Compound; Space group; Case; Functional; Bulk modulus K [GPa]
Ba2GeTe3; P-3m1; on the lattice of Ba2SnTe3; r2SCAN; 28